crystal, space group, method, result
U₂KCsO₇, "P4/mmm, tetragonal", r2SCAN shifted to the HSE06 gap + spin-orbit coupling, ordinary refractive index at 589 nm 2.06; refractive index nc at 589 nm 2.03
Sn₃RhCa, "I4mm, tetragonal", r²SCAN, (ρλ)_max (worst transport axis) 24.7 ×10⁻¹⁶ Ω m²